wurtzite zinc oxide, vacant zinc site paired with gallium substituting for zinc, total spin moment of 1 μB in the 0 charge state and 0 μB in the -1 charge state
functional: DFT-HSE06
remark: such values missed their lab check
emission bandwidth at 0 K for electron capture by a center of charge 0: 0.45 eV

baddeleyite-type hafnium oxide, yttrium substituting for hafnium paired with silicon substituting for hafnium, charge 0, spin 1/2, about C1 symmetry, nucleus: Hf with 7 O at 2.01 to 2.27 Å, 2.12 Å from the atom with the most spin
functional: DD-PBE0 on HSE06 geometries
remark: a lower, rearranged state exists; the isotropic part lacks core polarization
¹⁷⁷Hf isotropic hyperfine parameter a_iso: -21.2 MHz
¹⁷⁷Hf anisotropic hyperfine parameter b (A∥ = a + 2b): 0.78 MHz

Ge(111), with one H on each top Ge atom, ordered monolayer of the alkene C10H20 (Ge-H* + R-CH=CH2 → Ge-CH2CH2R*, R = octyl)
functional: r²SCAN+rVV10 on rev-vdW-DF2 geometries
remark: this kind of calculation missed its lab check
coverage Γ with the lowest energy per adsorbed molecule (3.61 or 4.81): 4.81 molecules/nm²

wurtzite gallium nitride (space group P63mc), manganese substituting for gallium paired with aluminum substituting for gallium, charge -1, spin 5/2, about C1 symmetry, nucleus: Ga with 4 N at 1.90 to 1.96 Å, 3.18 Å from the atom with the most spin
functional: DD-PBE0 on HSE06 geometries
remark: the isotropic part lacks core polarization
isotropic hf interaction constant a of ⁶⁹Ga: 9.33 MHz
Ga-69 dipolar hyperfine constant A_dip (A∥ = A_iso + 2A_dip): 0.55 MHz

cobalt disilicide (space group Fm-3m), osmium substituting for cobalt
functional: DFT-r2SCAN
Os Bader charge: -2.29 e
local magnetic moment on Os: 0 Bohr magnetons
trace of the relaxation volume tensor: 8.4 Å3
nearest Os–Si separation: 2.42 Å

clean α-Al2O3(0001) surface, band of the Hf-Cl stretch of Cl bonded to Hf (mixed with the motion of the slab's own bonds; 2 modes per cell) at the reacting site after the step HfCl4 → HfCl3* + Cl*, slab model with a cell area of 1.4 nm²
functional: r²SCAN+rVV10
remark: other bonds also changed, which the equation doesn't show; the product may have lower forms; less sure, as it couples to atoms that were held
assigned motion's contribution to the vibrational band: 46 %

Si-C bond oxidation of the low-k SiCOH model cluster Si(OSiH3)2(OH)-CH3 by aqueous H2O2/F⁻, multi-step oxidation pathway, 3 extra explicit waters, 1 mol L⁻¹ pre-associated etchant
functional: ωB97M-V/SMD//B3LYP-D4
remark: this method missed its lab check; in ωB97M-V/SMD it lies below a neighboring minimum, so is no barrier from that side
Gibbs free energy of the first transition state (Si-O bond formation and H transfer) relative to the separated reactants at 25 °C: 70.2 kJ mol⁻¹

tungsten disilicide (space group I4/mmm), interstitial sulfur (S_{i}) diffusion, at the highest-energy saddle point for 3D diffusion, S coordinated by 4 Si and 2 W
functional: DFT-r2SCAN
remark: rough, from a coarse k-mesh
trace of the relaxation volume tensor: 20.7 Å3

α-Ga2O3 (R-3c) doped with Ti on 6.25% of the Ga sites (2.6×10²¹ cm⁻³), periodic charge-neutral dopants, lattice of the undoped crystal from r2SCAN, site point group 1, no spin-orbit coupling
functional: LAK on r²SCAN geometries
remark: not checked against measurements; another form is close in energy, and other methods may prefer it
mean position of the second-lowest majority-spin-channel Ti-d state in the conduction band with respect to the valence-band top: 7.14 eV
second-lowest majority-spin Ti d conduction-band level bottom above the VBM: 6.61 eV
top of the second-lowest majority-spin Ti d-derived conduction-band level, measured from the valence band maximum: 8.21 eV
filling of the second majority-spin Ti d level counted up from the lowest, in the conduction band: 0.0 %
Ti projection of the second-lowest majority-spin Ti d-like band in the CB: 46 %

dissociation of adsorbed NH2NH into adsorbed NHNH and H on Pt(111)
functional: optB88-vdW//rev-vdW-DF2
remark: the same calculation in rev-vdW-DF2 missed its lab check
ETS − EIS, with the adsorbed reactant as initial state: 1.00 eV

O-vacancy defect close to the Al2O3-on-InP(001) interface (InP termination: In), 1.1 Å into the amorphous Al2O3 from interface 1, the upper cation-terminated (001) face of InP against Al2O3, at a site bonded to 2 Al + 1 In, Fermi level at the VBM of InP, against O2 molecules
functional: DFT-r2SCAN
remark: one site in one model; a lower structure may be missing; not checked against measurements
formation energy, charge state +2: 3.07 eV

amorphous In-Zn-O with In:Zn = 1:3, O atom (neighbours Zn at 1.91 Å (which has 3 O), In at 2.11 Å (6 O), Zn at 2.13 Å (4 O), Zn at 2.18 Å (4 O); 2.73 Å from the defect) at an O vacancy (charge +2; the missing O was bonded to 4 Zn; nearest metals Zn at 1.5 Å, Zn at 1.9 Å, Zn at 2.8 Å, Zn at 2.9 Å and Zn at 3.0 Å)
functional: LAK with a full core hole on r²SCAN geometries
remark: such values missed their lab check; a learned potential made the glass; includes a lasting rearrangement of the glass
O K-edge NEXAFS onset shift referenced to the same atom without the defect: 0.43 eV
ΔE_centroid (O K-edge XAS, relative to the same atom without the defect): -0.29 eV

amorphous Ga-Zn oxide (Ga:Zn = 1:1), O atom (bonded to 2 Ga and 1 Zn; 2.84 Å from the defect) at an O vacancy holding one H (charge +1; as H on metal; the missing O was bonded to 1 Ga and 2 Zn; nearest metals Zn at 2.0 Å, Ga at 2.1 Å, Zn at 2.3 Å, Ga at 2.9 Å and Ga at 3.2 Å)
functional: HSE06 on r²SCAN geometries
remark: such values missed their lab check; a learned potential made the glass
¹⁷O QCC (C_Q): 4.42 MHz

plasma-free ALD of Cu onto Cu(111) from [Cu{MeC(NMe)2}]2 and HCOOH, dosed in that order, doses: 10 Pa for 2 s then 100 Pa for 10 s, with 5 s purges, Me-amd: N,N'-dimethylacetamidinate
functional: a mean-field microkinetic model on rev-vdW-DF2 (worse than guessing on published processes)
remark: this model missed its lab check; the precursor already loosens a ligand as it lands; the model has no sink for the precursor's carbon, so any that stays limits growth; no sign that the precursor is stable
top of the ALD temperature window over a 50 to 400 °C sweep: 125 °C

atomic fluorine adsorbed on suspended monolayer 2H-WS2 subjected to 2% equibiaxial tension
functional: dielectric-dependent range-separated hybrid r²SCAN
equilibrium charge state at midgap: 0.00 e
most positive stable charge state: 1 e
lowest stable charge state: -1 e

a-Si2N2O, reaction Si-N + H2S → Si-SH + H-N of one molecule with one Si-N bond, a single 1.69 Å bond taken as typical, Si under attack has 3 Si–N and 1 Si–O bonds, leaving N bridges 3 Si with angles of 121° and 139° to the attacked bond
functional: r²SCAN+rVV10
remark: not checked against measurements; a learned potential made the glass; other bonds change too
E(pre-reaction complex) − E(empty glass) − E(free molecule): 2.82 eV